gallium nitride (GaN), tantalum at the gallium position (TaGa), charge +1, spin 1/2, about Cs symmetry, nucleus: Ga with 4 N at 1.92 to 1.96 Å, 3.27 Å from the atom with the most spin, mean of 2 alike; r2SCAN on HSE06 geometries (remark: the isotropic part lacks core polarization; in a test radical the isotropic part was over 25% off the all-electron value); A_iso(⁶⁹Ga) 180 MHz; ⁶⁹Ga anisotropic hyperfine parameter b (A∥ = a + 2b) 5.62 MHz
β-Ga2O3 (C2/m), Ti on Ga's site next to interstitial H, charge +1, spin 1/2, on the Ga site with 6 O at a mean 2.00 Å, about C1 symmetry, nucleus: Ga with 6 O at 1.92 to 2.13 Å, 3.19 Å from the atom with the most spin; DD-PBE0 on HSE06 geometries (remark: the isotropic part lacks core polarization); A_iso(⁶⁹Ga) 48.6 MHz; ⁶⁹Ga anisotropic hyperfine parameter b (A∥ = a + 2b) 0.85 MHz